First-principles data

Crystal, Space group, System, experiment, Functional, Remark, Result
TiWPtAl₃, "Amm2, #38", -1% axial strain in the [010] direction, -, DFT-r2SCAN, -, "density of states within about 0.2 eV of the Fermi level 0.294 states/eV per atom; energy relative to the unstrained cell 0.615 meV/atom; uniaxial stress, positive in tension -1.439 GPa"
YTi2Al6, P6/mmm, -, -, DFT-r2SCAN, -, density of states within about 0.2 eV of the Fermi level 0.476 states/eV per atom
NbMoRhAl, P4mm, -, -, DFT-r2SCAN, -, "density of states within about 0.2 eV of the Fermi level 0.828 states/eV per atom; mean Fermi velocity 3.000 10⁵ m/s; Drude plasma energy (mean over directions) 4.200 eV; Drude plasma energy (in the basal plane) 4.569 eV; Drude plasma energy (along c) 3.341 eV; resistivity times mean free path, ρλ (mean over directions) 10.17 10⁻¹⁶ Ω m²"
CdAlB₄, "P6/mmm, #191", -, -, TM, -, density of states within about 0.2 eV of the Fermi level 0.145 states/eV per atom
ScZrInGa, "P4mm, #99", -, -, AM05+SOC, -, density of states within about 0.2 eV of the Fermi level 1.000 states/eV per atom
Ti3Zn2Ga, P4/mmm, -, -, LDA (VWN), -, density of states within about 0.2 eV of the Fermi level 0.988 states/eV per atom
NbIrGe, P-6m2, -, -, optB88-vdW, -, density of states within about 0.2 eV of the Fermi level 0.328 states/eV per atom; mean Fermi velocity 4.201 10⁵ m/s
SrRuP, "P4/nmm, #129", -2.4% isotropic strain within the (001) plane, -, DFT-r2SCAN, -, "density of states within about 0.2 eV of the Fermi level 0.487 states/eV per atom; energy relative to the unstrained cell 15.82 meV/atom; mean in-plane stress, positive in tension -4.470 GPa"
TaTi₂W₂Mo, "Amm2, #38", -, -, DFT-HSE06, -, density of states within about 0.2 eV of the Fermi level 0.651 states/eV per atom
PtAuGa, "P6₃/mmc, #194", constrained to the PtNiGa lattice, -, DFT-HSE06, -, density of states within about 0.2 eV of the Fermi level 0.267 states/eV per atom
BaMg₂Cu₂, "I4/mmm, #139", -, -, MN15-L, -, density of states within about 0.2 eV of the Fermi level 0.596 states/eV per atom
cubic lanthanum iron oxide, -, -, "LaFeO3 (orthorhombic perovskite, Pnma): ordered moment = 4.4 μB (for Fe, neutron diffraction)", BLYP, -, density of states within about 0.2 eV of the Fermi level 0.481 states/eV per atom; spin polarisation near the Fermi level -55.49 %; largest spin moment on one atom 2.792 μB
TiPdNiGa, "F4̄3m, #216", -, -, OFR2, -, density of states within about 0.2 eV of the Fermi level 0.811 states/eV per atom; mean Fermi velocity 2.941 10⁵ m/s
Hf₃Sn, "Pm3̄m, #221", -, -, r2SCAN-L, doubtful, density of states within about 0.2 eV of the Fermi level 0.835 states/eV per atom
InGaSb₂, "Pmm2, #25", -, -, DFT (LDA), -, density of states within about 0.2 eV of the Fermi level 0.377 states/eV per atom
Zr2Se3Te, P3m1, on the lattice of Pt2Se3Te, -, rVV10, -, density of states within about 0.2 eV of the Fermi level 0.235 states/eV per atom